Computed values

hcp Tb, (0001) surface, 5.8 Å film by PBEsol (remark: not the ground state; doubtful: it includes the strain energy of another functional's geometry) -> specific surface energy 0.09 J/m²